Simulation summary

Formula & System & Method & Remark & ΔE_ads relative to the clean surface (positive = weaker adsorption) [eV] \\
\hline
H2O adsorbed on Mo(110) precovered with 1.7 C6H6 per nm² & 1.75 nm² cell & optB88-vdW//rev-vdW-DF2 & the same calculation in rev-vdW-DF2 missed its lab check on clean surfaces; the clean surface's cell may differ in width & 0.04 \\
NH₂NH on the Ir(211) surface at a hexafluoroacetylacetonate precoverage of 1.6 nm⁻² & 1.82 nm² cell, hfac: hexafluoroacetylacetonate & optB88-vdW//rev-vdW-DF2 & the same calculation in rev-vdW-DF2 missed its lab check on clean surfaces; the clean surface's cell may differ in width & -0.19 \\
HCOO on the Ru(0001) surface at a hexafluoroacetylacetonate precoverage of 1.3 nm⁻² & 1.59 nm² cell, hfac: hexafluoroacetylacetonate & r2SCAN+rVV10//rev-vdW-DF2 & the same calculation in rev-vdW-DF2 missed its lab check on clean surfaces; the clean surface's cell may differ in width & -0.17 \\